First-principles data

rhombohedral CuGa4MnSe8 (R3m, no. 160), ε_biax = +4.5% in the (0001) plane by PBEsol => N(E) within ~0.4 eV of EF 0.270 states/eV per atom, spin polarization ratio near the Fermi energy 8.10 %, maximum site-projected spin moment 3.530 μB, E_strained − E_unstrained 32.83 meV/atom, average in-plane stress (tensile positive) 5.262 GPa
orthorhombic IrIn2 (Fddd, no. 70) by r2SCAN => N(E) within ~0.4 eV of EF 0.500 states/eV per atom